- monoclinic TiInTlF6 (Cm), S substituting for F (SF) (site 3 of 4), 1-in-24 replacement: r²SCAN total spin moment per cell 1 Bohr magnetons, maximum local spin moment 0.200 Bohr magnetons
- SrO4Cl2, neutral missing Sr atom (VSr) in a sheet, calculated in a cell of 28 atoms: HSE total spin moment per cell 2 Bohr magnetons
- cinnabar-type HgSe, Bi substituting for Se (BiSe), 1-in-12 replacement: vdW-DF (remark: doubtful: the moment doesn't fit the electron count, so bands are partly filled on this k-mesh) total spin moment per cell 0.734 Bohr magnetons, maximum local spin moment 0.335 Bohr magnetons
- ScLiSi2O6 pyroxene (C2/c), P substituting for O (PO) (4-fold site), 1-in-24 replacement: GGA-PBEsol total spin moment per cell 1 Bohr magnetons, maximum local spin moment 0.352 Bohr magnetons
- elpasolite TiNaRb2F6, O substituting for F (OF), 1-in-24 replacement: r²SCAN total spin moment per cell 2.999 Bohr magnetons, maximum local spin moment 0.768 Bohr magnetons
- rhombohedral TlGdS2 (R-3m), P substituting for S (PS), 25% P doping: TM (remark: doubtful) total spin moment per cell 14.02 Bohr magnetons, maximum local spin moment 6.762 Bohr magnetons
- Sr4N2HBr (R-3m), neutral Sr vacancy (3-fold site), 32-atom cell: Hartree-Fock total spin moment per cell 2 Bohr magnetons, maximum local spin moment 0.833 Bohr magnetons
- YCo3Ga2 (P6/mmm), neutral Y vacancy (18-fold site), 36-atom cell: r²SCAN (remark: doubtful) total spin moment per cell 21.54 Bohr magnetons
- Hf2TiGeO8 (P2/m), Nb substituting for Hf, 1 in 4: DD-RSH-CAM (remark: doubtful) total spin moment per cell 1 Bohr magnetons
- rhombohedral CuAg3F8 (R-3m), Au substituting for Cu (AuCu), 1-in-4 replacement: SCAN+rVV10 (remark: doubtful: the run may have ended in a false, metastable or unconverged electronic or spin state) total spin moment per cell 0.000 Bohr magnetons, maximum local spin moment 0.000 Bohr magnetons
- monoclinic AgH3NBr (P21/m), Pb substituting for Ag (PbAg), 1-in-8 replacement: GGA-PBEsol total spin moment per cell 1 Bohr magnetons, maximum local spin moment 0.151 Bohr magnetons
- Ga6Te5Se, Hg substituting for Ga (site 2 of 6) in a sheet, 1 in 18: r²SCAN total spin moment per cell 1 Bohr magnetons, maximum local spin moment 0.127 Bohr magnetons
- triclinic WCu2O4 (P-1), Ca substituting for Cu (CaCu) (site 1 of 5), 1-in-8 replacement: r²SCAN total spin moment per cell 1 Bohr magnetons
- triclinic ZnAs2F12 (P-1), O substituting for F (OF) (site 6 of 6), 1-in-36 replacement: PBEsol+D3 total spin moment per cell 1 Bohr magnetons, maximum local spin moment 0.936 Bohr magnetons
- rhombohedral Y3LaO6 (R3), neutral missing La atom (VLa), calculated in a cell of 70 atoms: TASK total spin moment per cell 3.001 Bohr magnetons, maximum local spin moment 0.588 Bohr magnetons
- monoclinic Cr2GaKO8 (C2/m), neutral missing Cr atom (VCr), calculated in a cell of 36 atoms: GGA-PBEsol total spin moment per cell 2 Bohr magnetons, maximum local spin moment 0.825 Bohr magnetons
- rhombohedral In4MnMgS8 (R3m), Cl substituting for S (ClS) (next to 3 In and 1 Mg), 1-in-16 replacement: SCAN+rVV10 (remark: not the ground state; doubtful: the moment doesn't fit the electron count, so bands are partly filled on this k-mesh) total spin moment per cell 9.739 Bohr magnetons, maximum local spin moment 4.418 Bohr magnetons
- orthorhombic Ta2O5 (Cmmm), Cr substituting for Ta (CrTa), 1-in-8 replacement: r²SCAN total spin moment per cell 1 Bohr magnetons, maximum local spin moment 0.946 Bohr magnetons
- orthorhombic Cs2SeS2 (Cmc21), Cl substituting for S (ClS), 1-in-12 replacement: r²SCAN+D3(BJ) total spin moment per cell 1 Bohr magnetons, maximum local spin moment 0.250 Bohr magnetons
- fergusonite YNbO4 (C2/c), Co substituting for Nb, 1 in 4: r²SCAN total spin moment per cell 4 Bohr magnetons, maximum local spin moment 2.479 Bohr magnetons
- trigonal ordered In0.125Ga0.875Te0.375Se0.625 (P3m1), Sn substituting for Ga (SnGa) (site 3 of 7), 1-in-21 replacement: LDA (remark: doubtful) total spin moment per cell 0.000 Bohr magnetons, maximum local spin moment 0.000 Bohr magnetons
- TiO2-II (Pbcn), Cu substituting for Ti (CuTi), 6.25% Cu doping: r²SCAN total spin moment per cell 1 Bohr magnetons, maximum local spin moment 0.529 Bohr magnetons
- ScInN2 (P-4m2), neutral Sc vacancy, 32-atom cell: GGA-PBEsol total spin moment per cell 3 Bohr magnetons, maximum local spin moment 0.525 Bohr magnetons
- Pt3VS4Se4, In substituting for Pt (In_Pt) (next to 3 S and 3 Se) in a sheet, 1-in-9 replacement: BLYP total spin moment per cell 2.013 Bohr magnetons, maximum local spin moment 0.919 Bohr magnetons